Computed values

thermal ALD of NbSi₂ on Si-terminated NbSi₂(101̄2) using NbI₅, SiCl₄ and H₂ in sequence, doses: 10 Pa for 2 s then 100 Pa for 10 s then 100 Pa for 10 s, with 5 s purges; a mean-field microkinetic model on rev-vdW-DF2 (worse than guessing on published processes) (remark: this model missed its lab check; saturation is unsure, as dense layers rebuild the surface; no growth of NbSi2; that may be false, as this functional puts deposition too far uphill; not yet steady; the outcome rests on a by-product's vapour pressure, which is very unsure); net Nb growth per cycle at 100 °C -0.074 atoms/nm²; net Si growth per cycle at 100 °C -0.15 atoms/nm²